{"formula": "3C-SiC", "sg": "F-43m", "observed": "Debye temperature 1200 K (3C)", "xc": "MEAM (force field)", "Debye temperature (elastic) [K]": 969.8}
{"formula": "NiCo3Si8", "sg": "Cmmm", "case": "Fe substituting for Co (FeCo) (site 1 of 2), 1 of 6 replaced", "xc": "PBEsol", "DOS within ~0.4 eV of E_F [states/eV per atom]": 0.325}
{"formula": "Sn4C3Ge", "sg": "R3m", "case": "(11-20) surface, 9.4 Å film", "xc": "PBE+D3(BJ)", "calculated band gap E_g [eV]": 0.0}
{"formula": "delta-molybdenum mononitride", "sg": "P63mc", "case": "Ti substituting for Mo (TiMo) (site 1 of 2), 1 of 16 replaced", "xc": "PET-OMAD-S (machine-learned potential)", "substitutional energy [eV]": -2.4}
{"formula": "ordered TiSi0.5Ge0.5", "case": "(100) slab, thickness: approx. 7 Å, indexing: ordered cell, substitution: Pt for outermost Ti", "xc": "PBEsol", "nearest-neighbor distance averaged over all atoms [Å]": 2.468, "thickness between the outermost atoms [Å]": 6.312, "substituent–host nearest-neighbor distance in the film [Å]": 2.402}
{"formula": "ordered SnS0.5Se1.5", "sg": "P21/m", "xc": "r²SCAN+D3(BJ)", "cell length a [Å]": 6.548, "cell parameter along the b axis [Å]": 3.788, "c-axis length [Å]": 12.34, "density ρ [g/cm³]": 5.495, "nearest-neighbor distance averaged over all atoms [Å]": 2.648, "lattice parameter β (conventional cell) [deg]": 90.36}
{"formula": "rucklidgeite (PbBi2Te4)", "sg": "R-3m", "case": "sheet, 1 layer", "xc": "rVV10", "electron affinity [eV]": 4.6}
{"formula": "SnCdSeTe", "sg": "R3m", "case": "(11-20) surface, 4.3 Å film", "xc": "PBE", "nearest-neighbor distance averaged over all atoms [Å]": 2.690, "slab thickness between the outermost nuclei [Å]": 2.796, "shortest interatomic distance [Å]": 2.613}
{"formula": "GeC3", "sg": "P-4m2", "xc": "MACE-MPA-0 (machine-learned potential)", "B_0 [GPa]": 207}
{"formula": "TiSiC2 (11-20)", "sg": "P3m1", "case": "9.7 Å thick", "xc": "MS2", "calculated band gap E_g [eV]": 1.1}
{"formula": "4H-silver (0001)", "case": "4.7 Å thick", "observed": "Ag (Fm-3m): mean surface energy 1.1 J/m² (at the melting point)", "xc": "EAM (force field)", "E_surf [J/m²]": 0.9}
{"formula": "ordered Ge0.5Si0.5O2", "sg": "C2221", "case": "N substituting for O (NO) (site 1 of 2), 12.5% N substitution", "xc": "HSE06@PBE", "remark": "doubtful", "calculated max. energy gap near E_F [eV]": 2.929}
{"formula": "fluorite-type cobalt disilicide (111)", "sg": "Fm-3m", "case": "15.5 Å thick", "observed": "CoSi2 (Fm-3m): work function 4.4 eV", "xc": "PBE", "work function φ [eV]": 5.1}
{"formula": "CoMo2 (101)", "sg": "I4/mcm", "case": "5.5 Å thick", "xc": "PBEsol", "nearest-neighbor distance averaged over all atoms [Å]": 2.414, "slab thickness between the outermost nuclei [Å]": 3.927, "shortest interatomic distance [Å]": 2.337}
{"formula": "Mo2CrB12", "sg": "Immm", "xc": "PBE", "calculated band gap E_g [eV]": 0.0}
{"formula": "Mo2S3Se", "sg": "C2/m", "case": "sheet, 2 layers", "xc": "HSE06@PBE", "electron affinity [eV]": 3.6}
{"formula": "AgCd2AlTe4", "sg": "Amm2", "case": "Fe substituting for Cd (site 2 of 2), 25% Fe", "xc": "r²SCAN+rVV10", "net spin magnetisation per cell [Bohr magnetons]": 4, "maximum local spin moment [Bohr magnetons]": 3.390}
{"formula": "RuTa (11-20)", "sg": "R-3m", "case": "5.8 Å thick", "xc": "PBEsol", "E_surf [J/m²]": 2.5}
{"formula": "B4N3P", "sg": "Cm", "case": "(010) surface, 5.4 Å film", "xc": "MS2", "electron affinity [eV]": 2.8}
{"formula": "ordered Sc0.6Al0.4N (100)", "sg": "C2/m", "case": "4.4 Å thick", "xc": "PBE", "calculated band gap E_g [eV]": 0.0}
{"formula": "rhombohedral alite (tricalcium silicate)", "case": "N substituting for O (NO) (site 6 of 9), 1 of 15 replaced", "xc": "RPBE", "net spin magnetisation per cell [Bohr magnetons]": 1, "maximum local spin moment [Bohr magnetons]": 0.633}
{"formula": "GaInAsSb", "sg": "Pmn21", "xc": "PET-MAD-S 1.6 (machine-learned potential)", "heat of formation [eV atom⁻¹]": -0.3}
{"formula": "ordered Ge0.75Si0.25 (11-20)", "sg": "P3m1", "case": "H-capped slab of thickness 8.0 Å", "xc": "PBE", "calculated lowest direct band-gap energy E_dir [eV]": 1.630}
{"formula": "ordered Ta0.4Nb0.6N", "sg": "P-6m2", "case": "Ti substituting for Ta (TiTa), 1 of 8 replaced", "xc": "r²SCAN", "remark": "doubtful", "DOS within ~0.4 eV of E_F [states/eV per atom]": 0.142}